Computed values

Calculations on TlMgSbBr6 (P312) with HSE06 yield a formation energy of -1.10 eV atom⁻¹.
With MACE-MPA-0 (machine-learned potential), we obtain for TiWCo5RuAl4 (Pmmm) a formation energy of -0.43 eV atom⁻¹.
Calculations on rhombohedral Nb2Ru3Sn2 (R3m) with BEEF-vdW yield a formation energy of -0.29 eV atom⁻¹.
Calculations on MnV2Te4 (Cm) with r2SCAN (remark: doubtful: it includes the strain energy of another functional's geometry) yield a formation energy of -0.38 eV atom⁻¹.